DFT results

Calculations on the (101) face of Ge2Ru3V (No. 123) (thickness t = 8.5 Å) with HSE12 (remark: doubtful) yield a work function of 4.4 eV.
With r2SCAN+D3(BJ), we obtain for the (110) face of AgY3Zn2 (No. 123) (thickness t = 10.0 Å) a work function of 3.5 eV.
Calculations on the (001) face of GeNb (No. 198) (thickness t = 10.2 Å) with DFT (LDA) yield a work function of 4.4 eV.
With HSE03, we obtain for the (001) surface of La2Au (Pnma) (9.4 Å film) a work function of 2.5 eV.
With mBEEF, we obtain for the (110) face of Ni2VZn (No. 123) (thickness t = 9.0 Å) a work function of 4.6 eV.
With rVV10, we obtain for a sheet of Ta2W2S7Se (Cm) (2 layers) (remark: doubtful) a work function of 5.8 eV.
With DFT (LDA), we obtain for a sheet of WReS3Se (Cm) (2 layers) (remark: doubtful) a work function of 4.2 eV.
With r2SCAN+D3(BJ)-ATM, we obtain for the (110) surface of Y4AgZn (P4/mmm) (10.0 Å film) a work function of 3.1 eV.
With N12, we obtain for a two-dimensional (2D) nanosheet of Pt3S2Se8Ta2 (No. 12) (number of layers: 1) a work function of 4.9 eV.
With HSE12s, we obtain for the (100) face of AgBaMg (No. 129) (thickness t = 7.0 Å) a work function of 2.7 eV.
With TM, we obtain for the (100) face of GeY (No. 62) (thickness t = 3.9 Å) a work function of 2.8 eV.
Calculations on the (0001) face of Au3Pd (No. 194) (thickness t = 9.4 Å) with r2SCAN+SOC (remark: doubtful) yield a work function of 5.2 eV.